Computed values

Crystal & Symmetry & Case & Functional & net spin magnetization integrated over the cell [Bohr magnetons] & Maximum local spin moment [Bohr magnetons] \\
\hline
InGaN2 & R3m & neutral In vacancy, 28-atom cell & PBEsol+D3(BJ) & 3.001 & 0.485 \\
InGa$_{2}$Al$_{3}$N$_{6}$ & Cm, no. 8 & neutral $\mathrm{V_{Al}}$ defect (site 2 of 3), 24-atom cell & DFT (PBE) & 2.934 & 0.482 \\